Computed values

formula; symmetry; system; method; remark; result
Ru(0001)-p(2×2)-O (θ = 1/4, hcp sites); -; C atom (bonded to 2 H, C and Ru, and to Ru of the surface) of intact adsorbed (2,4-dimethylpentadienyl)(ethylcyclopentadienyl)ruthenium, surface concentration Γ = 0.99 nm⁻²; r2SCAN ΔSCF on r2SCAN+rVV10 geometries; not checked against measurements; "core-level C 1s binding-energy shift (relative to C bonded to 2 H, C and Ru in gaseous Ru(EtCp)(dmpd), after adding the adsorbate-free surface's work function) 0.22 eV; initial-state part of the C 1s shift (relative to C bonded to 2 H, C and Ru in gaseous Ru(EtCp)(dmpd), after adding the adsorbate-free surface's work function) 2.21 eV; final-state (screening) part of the C 1s shift (relative to C bonded to 2 H, C and Ru in gaseous Ru(EtCp)(dmpd), after adding the adsorbate-free surface's work function) -1.99 eV"
hydroxylated m-HfO₂(-111) with terminal and bridging OH coverages of 2.3 and 2.3 nm⁻²; -; "C atom (bonded to N and 2 C; C-N 1.36 Å, C-C 1.40 to 1.41 Å) of intact adsorbed benzotriazole, surface concentration Γ = 0.76 nm⁻²"; r2SCAN ΔSCF on r2SCAN+rVV10 geometries; not checked against measurements; "core-level C 1s binding-energy shift (relative to C bonded to N and 2 C in gaseous benzotriazole, 1.38, 1.40 and 1.41 Å from its heavy neighbours) -0.21 eV; initial-state part of the C 1s shift (relative to C bonded to N and 2 C in gaseous benzotriazole, 1.38, 1.40 and 1.41 Å from its heavy neighbours) 0.80 eV; final-state (screening) part of the C 1s shift (relative to C bonded to N and 2 C in gaseous benzotriazole, 1.38, 1.40 and 1.41 Å from its heavy neighbours) -1.01 eV"
clean Si(100)-p(2×2) with buckled dimers; -; C atom (bonded to O and Mo, and to Si of the surface) of intact adsorbed Mo(CO)6, surface concentration Γ = 0.85 nm⁻²; PBEsol ΔSCF on r2SCAN+rVV10 geometries; "not checked against measurements; at best metastable, as a reacted form is lower; less sure, as electrons probably drifted into a level that the hole pulls down"; core-level C 1s binding-energy shift (relative to C bonded to O and Mo in gaseous hexacarbonylmolybdenum) -2.92 eV
half-monolayer (2×1) phase of O in triply coordinated sites on Mo(110); -; "C atom (in C6H16NSi; bonded to H, N and 2 C; one of 2 alike) of reacted SiH3(NiPr2) (split into C6H16NSi (on O) and H (on Mo)), surface concentration Γ = 0.89 nm⁻²"; RPBE ΔSCF on r2SCAN+rVV10 geometries; "not checked against measurements; other products may be lower; the hole is probably overscreened in this small cell"; core-level C 1s binding-energy shift (relative to C bonded to H, N and 2 C in gaseous SiH3(NiPr2), after adding the adsorbate-free surface's work function) -0.50 eV
α-cristobalite SiO₂ (101) with silanol number αOH = 4.9 nm⁻² (single silanols); -; "C atom (in C9H17HfN2O3; bonded to H, 2 C and Hf) of the adsorbed product of the step O-Hf(C5H5)(NMe2)2* + O3 → O-Hf(NMe2)2(C5H5O3)* (earlier: HfCp(NMe2)3 binds at O-H and loses NMe2 as HNMe2), surface concentration Γ = 0.61 nm⁻²"; r2SCAN ΔSCF on r2SCAN+rVV10 geometries; "not checked against measurements; the product may have lower forms"; "C 1s binding energy shift relative to C bonded to H, 2 C and Hf in gas-phase HfCp(NMe2)3 -0.90 eV; initial-state part of the C 1s shift (relative to C bonded to H, 2 C and Hf in gaseous HfCp(NMe2)3) -0.30 eV; final-state (screening) part of the C 1s shift (relative to C bonded to H, 2 C and Hf in gaseous HfCp(NMe2)3) -0.60 eV"
a-Si₃N₄ with 4.3 NH₂/nm² and 4.3 NH/nm²; -; "C atom (bonded to 2 H, C and Ga; one of 3 alike) of intact adsorbed GaEt3, surface concentration Γ = 0.86 nm⁻²"; r2SCAN ΔSCF on r2SCAN+rVV10 geometries; "not checked against measurements; one small patch, and a learned potential made the glass; the surface is metastable, as it has a lower form"; "core-level C 1s binding-energy shift (relative to C bonded to 2 H, C and Ga in gaseous GaEt3) -2.15 eV; initial-state part of the C 1s shift (relative to C bonded to 2 H, C and Ga in gaseous GaEt3) -1.03 eV; final-state (screening) part of the C 1s shift (relative to C bonded to 2 H, C and Ga in gaseous GaEt3) -1.12 eV"
clean (100) surface of TiN; -; "C atom (bonded to 2 H and C, and to Ti of the surface; one of 2 alike) of intact adsorbed C2H4, surface concentration Γ = 0.86 nm⁻²"; RPBE ΔSCF on r2SCAN+rVV10 geometries; not checked against measurements; C 1s binding energy shift with respect to C bound to 2 H and another C in gaseous C₂H₄ (adsorbate-free surface's work function added) -3.59 eV
Ir(111) with one fcc-bound O atom per four top-layer Ir atoms (2×2 periodicity); -; "C atom (bonded to H and 2 C, and to Ir of the surface; one of 4 alike) of intact adsorbed aniline, surface concentration Γ = 0.98 nm⁻²"; PBEsol ΔSCF on r2SCAN+rVV10 geometries; "not checked against measurements; a bond of the surface opens"; C 1s CLS after adding the surface's pre-adsorption work function (ref. C in gas-phase aniline, bonded to H and 2 C, non-H neighbours at 1.39 and 1.40 Å) 0.25 eV
bare Rh(111); -; "C atom (bonded to 3 H and Al, and to Rh of the surface; one of 2 alike) of intact adsorbed AlMe3, coverage 1.01 per nm²"; r2SCAN ΔSCF on r2SCAN+rVV10 geometries; not checked against measurements; "shift in C 1s binding energy from that of C bonded to 3 H and Al in gaseous trimethylaluminum (TMA), after adding the surface's pre-adsorption work function -0.68 eV; initial-state part of the C 1s shift (relative to C bonded to 3 H and Al in gaseous AlMe3, after adding the adsorbate-free surface's work function) 2.38 eV; final-state (screening) part of the C 1s shift (relative to C bonded to 3 H and Al in gaseous AlMe3, after adding the adsorbate-free surface's work function) -3.06 eV"
hydroxylated α-Al2O3(0001), with 15.3 bridging OH per nm²; -; "C atom (in a molecule with no bond to the surface; bonded to 3 H and O) of intact adsorbed MeOH, coverage 0.73 per nm²"; r2SCAN ΔSCF on r2SCAN+rVV10 geometries; not checked against measurements; "shift in carbon 1s binding energy from that of C bonded to 3 H and O in methanol vapor -1.44 eV; initial-state part of the C 1s shift (relative to C bonded to 3 H and O in gaseous MeOH) -0.36 eV; final-state (screening) part of the C 1s shift (relative to C bonded to 3 H and O in gaseous MeOH) -1.08 eV"
monoclinic ZrO2; P21/c; C on O's site next to Ge on Zr's site, charge +2, on the O site with 3 Zr at 2.05 to 2.16 Å, atom: C with 2 O at 1.28 to 1.29 Å and 1 Ge at 1.94 Å, part of the defect; HSE06 ΔSCF on r2SCAN geometries; such values missed their lab check; ΔEB(C 1s) relative to C_i (q = +4) -3.46 eV
clean (110) surface of RuAl; -; "C atom (bonded to 3 H and N; one of 6 alike) of intact adsorbed Ta(NMe2)5, surface concentration Γ = 1.00 nm⁻²"; PBEsol ΔSCF on r2SCAN+rVV10 geometries; "not checked against measurements; at best metastable, as a reacted form is lower"; shift in carbon 1s binding energy from that of carbon bonded to 3 H and N in gaseous pentakis(dimethylamino)tantalum, after addition of the adsorbate-free surface's work function -0.35 eV
TaN(100) (cubic, clean, distorted); -; "C atom (in C4F2; bonded to F and 2 C) of reacted hexafluorobutadiene (split into C4F2 (on N and Ta) and 4 × F (on Ta)), surface concentration Γ = 0.65 nm⁻²"; r2SCAN ΔSCF on r2SCAN+rVV10 geometries; "not checked against measurements; the thin slab distorts; the surface is metastable, as it has a lower form; the slab is probably too thin, so it may be 0.4 eV off; other products may be lower"; "core-level C 1s binding-energy shift (relative to C bonded to 2 C and F in gaseous C4F6, after adding the adsorbate-free surface's work function) -4.79 eV; initial-state part of the C 1s shift (relative to C bonded to 2 C and F in gaseous C4F6, after adding the adsorbate-free surface's work function) -0.69 eV; final-state (screening) part of the C 1s shift (relative to C bonded to 2 C and F in gaseous C4F6, after adding the adsorbate-free surface's work function) -4.10 eV"
bare TiSi₂ (001) substrate (C54 phase); -; "C atom (in C5H5Co; bonded to H, 2 C and Co; one of 5 alike) of reacted CoCp(CO)2 (split into C5H5Co (on Si and Ti), CO (on Ti) and CO (on Si and Ti)), surface concentration Γ = 0.64 nm⁻²"; RPBE ΔSCF on r2SCAN+rVV10 geometries; "not checked against measurements; the thin slab distorts; the surface is metastable, as it has a lower form; other products may be lower"; core-level C 1s binding-energy shift (relative to C bonded to H, 2 C and Co in gaseous CoCp(CO)2, after adding the adsorbate-free surface's work function) -2.65 eV
SiO₂/4H-SiC stack with (0001) and (000-1) interfaces (model 4); -; "C atom (bonded to 3 Si at 1.78 to 1.79 Å; 2.1 Å from the defect's centre; 3.1 Å into the 4H-SiC from the interface at the C face (000-1) of 4H-SiC) at a Si vacancy (charge -3; spin moment 1 μB; 3.9 Å into the 4H-SiC from the interface at the C face (000-1) of 4H-SiC) in a stack"; HSE06 ΔSCF; "atoms' shifts narrowly missed their lab check; one small model of the interface; the mean of any spin-split line"; ΔBE (C 1s, same atom, with defect minus without) -3.13 eV
pristine CoSi₂(111) terminated by a complete Si–Co–Si triple layer; -; "C atom (bonded to H, 2 C and Mg; one of 3 alike) of intact adsorbed MgCp2, surface concentration Γ = 0.91 nm⁻²"; RPBE ΔSCF on r2SCAN+rVV10 geometries; "not checked against measurements; partly dissociated, with a bond stretched by over 18%"; core-level C 1s binding-energy shift (relative to C bonded to H, 2 C and Mg in gaseous MgCp2, after adding the adsorbate-free surface's work function) -0.30 eV
bare Pnma-NiSi(010) (shortest cell edge along b); -; "C atom (in C8H13Pt; bonded to 3 H and C) of reacted Pt(MeCp)Me3 (split into C8H13Pt (on Si) and CH3 (on Si)), surface concentration Γ = 0.89 nm⁻²"; r2SCAN ΔSCF on r2SCAN+rVV10 geometries; "not checked against measurements; the thin slab distorts; the surface is metastable, as it has a lower form; other products may be lower; the hole is probably overscreened in this small cell; a charge-transfer final state, so the main line may lie higher"; "core-level C 1s binding-energy shift (relative to C bonded to 3 H and C in gaseous Pt(MeCp)Me3, after adding the adsorbate-free surface's work function) -0.27 eV; final-state (screening) part of the C 1s shift (relative to C bonded to 3 H and C in gaseous Pt(MeCp)Me3, after adding the adsorbate-free surface's work function) -1.31 eV"
uncovered (100) face of Si₀.₅Ge₀.₅, reconstructed into asymmetric dimers with primitive (2×2) periodicity; -; C atom (bonded to O and 2 C, and to Ge of the surface) of intact adsorbed hexafluoroacetylacetone (enol), surface concentration Γ = 0.82 nm⁻²; PBEsol ΔSCF on r2SCAN+rVV10 geometries; "not checked against measurements; one random arrangement of the alloy"; XPS chemical shift of C 1s referenced to C bound to O and 2 C in gaseous Hhfac, with bond lengths to heavy atoms of 1.31, 1.36 and 1.52 Å -3.02 eV